B19 TiPd / HSE06 (remark: without LO-TO splitting) / ω_max(Γ) 246 cm^-1